Computed values

Crystal & Symmetry & System & Method & Result \\
\hline
In3AlO6 & R3 & temperature: 300 & r2SCAN meta-GGA & lattice thermal conductivity along c at 300 K by the Boltzmann equation in r2SCAN 10.26 W/(m K) \\
Cu$_{2}$CdSiSe$_{2}$S$_{2}$ & C2, No. 5 & - & strained cells' levels (r2SCAN, without spin-orbit coupling) & electrons' deformation potential 5.9 eV \\